DFT results

With ωB97M-V//r2SCAN+rVV10, we obtain for the reaction Zr* + 4 F* + 3 HCl(g) → Zr vacancy + ZrFCl3(g) + 3 HF(g) at a top Zr atom (originally bonded to 6 F; already out on the surface, 6.4 Å from its lattice site) on surface-fluorinated monoclinic ZrO2(-111) (F coverage: 18.0 atoms/nm²) (reconstructed surface, 1.33 nm² cell) (remark: r2SCAN+rVV10 missed its lab check on which materials etch; the surface has many rebuilt forms, and lower ones may exist; the surface is metastable, as it has a lower form) a total reaction energy per atom removed of 3.19 eV.